Simulation summary

According to optB88-vdW, Ge at the Ga position (GeGa) in In₂GaTe₂Se (#156) (1 in 4) (remark: doubtful: it includes the strain energy of another functional's geometry) has a substitution energy E_sub of 0.42 eV.
According to MACE-MPA-0 (machine-learned potential), B substituting for Si (site 4 of 5) in SnSi5Ge6 (Pm) (1 in 10) has a substitution energy E_sub of 1.27 eV.
At the DFT (PBEsol) level, Mo at the Ta position (MoTa) in Ta₃CN₂ (#155) (1 in 12) shows a substitution energy E_sub of 0.51 eV.
According to MACE-MPA-0 (machine-learned potential), Rh at the Ru position (RhRu) (next to 3 Ge, 6 Ru and 4 Si) in ordered RuGe₀.₅Si₀.₅ (#4) (1 in 16) has a substitution energy E_sub of -0.46 eV.